Computed values

H2 interstitial in amorphous In-Zn oxide with a cation ratio of In:Zn = 1:3, vs. gas-phase H2, Fermi level set to the CB edge; r2SCAN (remark: a learned potential made the glass; not checked against measurements); site-to-site standard deviation of the formation energy E_f of undissociated H2 beside voids (charge 0) 0.21 eV
O vacancy whose neighbors include 2 N in place of 2 O, near the interface of a-Al2O3 on a-InGa3Zn2O8, z = 0.3 Å into amorphous InGa3Zn2O8, with z = 0 at interface 1; HSE06 (remark: one site in one model; shallow levels aren't counted; the defect moves or rebonds away from this site; includes a wider rearrangement of the stack); equilibrium trap charge state with EF at Ev of a-InGa3Zn2O8 4 e; stable charge q with the Fermi energy at the amorphous InGa3Zn2O8 conduction-band edge 0.00 e
Si(001)–Si3N4 interface, Si atom (bonded to 1 H at 1.48 Å and 3 Si at 2.31 to 2.34 Å; bonded to the added H; 5.4 Å into the Si from the interface) at a Si vacancy with added 2 H (charge -1; spin moment 1 μB; 4.3 Å into the Si from the interface) in a stack; PBEsol ΔSCF on HSE06 geometries (remark: atoms' shifts narrowly missed their lab check; one small model of the interface; the mean of any spin-split line; the frozen core made Si's shifts 12% too large in test molecules); Si 2p chemical shift relative to the same atom in the absence of the defect -0.40 eV
RuO4 on wurtzite-type ZnO(10-10) bearing 3.0 singly coordinated OH, 3.0 bridging OH and 3.0 molecular H2O per nm², molecularly adsorbed at 0.75 per nm²; rev-vdW-DF2//r²SCAN+rVV10 (remark: not checked against measurements); electronic adsorption energy ΔE_ads, exothermic negative -0.41 eV
gas-phase reaction CF3CHO → CF2CO + HF; r²SCAN+rVV10//PBE0-D3(BJ) (remark: not checked against measurements); ΔHr(T = 298 K) 198.6 kJ/mol
Si0.5Ge0.5(100), with OH on each dimer's Si and H on its Ge, on alternate sides of the row, Mo atom (in Cl2HMoO2; bonded to 2 O, H and 2 Cl, and to Ge of the surface) of reacted MoO2Cl2 (split into Cl2MoO (on Ge and H) and O (on Ge and Si)), coverage 0.82 per nm²; PBEsol ΔSCF on r²SCAN+rVV10 geometries (remark: not checked against measurements; one random arrangement of the alloy; other products may be lower; less sure, as electrons probably drifted into a level that the hole pulls down; less sure for a transition metal in a compound); Mo 3d5/2 binding energy minus that of Mo coordinated by 2 O and 2 Cl in gas-phase MoO2Cl2 -4.94 eV
amorphous InZnO_x (In/Zn = 2/1), In atom (neighbours O at 2.14, 2.15, 2.15, 2.15, 2.19 and 2.23 Å; nearest metal Zn at 2.88 Å; 4.49 Å from the defect) at interstitial H (charge 0; as H on metal; nearest metals Zn at 1.7 Å, In at 2.1 Å, Zn at 3.0 Å, Zn at 3.3 Å and In at 3.4 Å); LAK on r²SCAN geometries (remark: a learned potential made the glass; the structure isn't a minimum in HSE06; the isotropic part lacks core polarization; this form is never the stable one in HSE06); ¹¹⁵In isotropic hyperfine coupling constant -28.4 MHz; ¹¹⁵In HFCC (smallest-magnitude principal component) -26.0 MHz; ¹¹⁵In hyperfine coupling tensor principal component (intermediate in magnitude) -29.5 MHz; principal value of A(¹¹⁵In) with the largest magnitude -29.8 MHz
the aqueous oxidation of the Si-Si bond of SiH(SiH3)2-SiH3 (a cluster model of silicon) by Cl2, 3 further explicit waters, etchant at 1 mol/L, one-step oxidation; ωB97M-V/SMD//B3LYP-D4 (remark: this method missed its lab check; the change with temperature is unreliable); Gibbs free energy of activation ΔG‡ at 80 °C for the greatest climb from the reactants or any previously reached minimum 108.4 kJ/mol; common logarithm of the transition-state theory (TST) rate per bond per second in 1 molar etchant at 80 °C -3.2
clean (100)-oriented TiN surface, reaction Hf(NMe2)4 → Hf(NMe2)3* + NMe2* (Hf(NMe2)4 = tetrakis(dimethylamido)hafnium), A = 1.16 nm² per cell; r²SCAN+rVV10 (remark: crowded by its periodic images); dTS(Hf–N) of the bond cleaved in the reaction 3.50 Å; minimum possible magnitude of the transition state's imaginary frequency 148 cm-1
clean Ge(001)-(2×1) with a top layer of Bi, reaction 2 Bi (top layer) → Bi2(g) + a dimer vacancy (desorption of a group V dimer) at the two atoms of one dimer (bare Bi and bare Bi), A = 2.56 nm² per surface cell; r²SCAN+rVV10 (remark: not checked against measurements; for the first to leave a perfect terrace; no saddle was found); forward activation energy 4.36 eV
Al(CH3)2ClF adsorbed on Al/Rh-terminated RhAl(110); RPBE//rev-vdW-DF2 (remark: the same calculation in rev-vdW-DF2 missed its lab check); formation energy E_f with respect to solid aluminum and gaseous CH4, HCl, HF and H2 -1.34 eV
Mo(OH)* + H* → Mo* + H2O* on Mo(321); harmonic transition-state theory on rev-vdW-DF2 (remark: this method missed its lab check on barriers; the saddle is only one stage's, and another may be higher; DFT didn't follow the whole path); log10 of the forward rate constant in site⁻¹ s⁻¹ at 200 °C and unit coverages -5.4; log10 of the forward rate constant in site⁻¹ s⁻¹ at 300 °C and unit coverages -2.0; log10 of the forward rate constant in site⁻¹ s⁻¹ at 400 °C and unit coverages 0.4; common logarithm of the rate constant of the back reaction in s⁻¹ per site, at 300 °C and unit coverages 11.1